Calculated properties

According to DFT (PBEsol), a (010) slab of ZrTiN2O (Cc) (10.8 Å film) has an ionisation energy of 5.86 eV.
According to HSE06@PBE, a sheet of Sb2AsPO8 (remark: doubtful) has an ionisation energy of 7.39 eV.